r2SCAN+rVV10 run on amorphous Ge25As17Se44Te14 (remark: a learned potential made the glass) finished: mean Born charge (As) = 0.85 e, mean Born charge (Ge) = 2.30 e, mean Born charge (Se) = -1.40 e, mean Born charge (Te) = -0.77 e